Computed values

At the RPBE on r2SCAN geometries level, Be dissolved in TiSi$_2$ (No. 70) (rich limits from the elemental reference phases or the onset of spontaneous vacancy formation, neglecting secondary compound phases) (remark: the same calculation in r2SCAN missed its lab check) shows a Ti-rich equilibrium activation enthalpy of diffusion via V_Si, with its most stable site as the zero of energy of 2.22 eV and an activation energy for Si-vacancy-mediated diffusion at equilibrium under Si-rich conditions, referenced to the most stable site of 3.12 eV.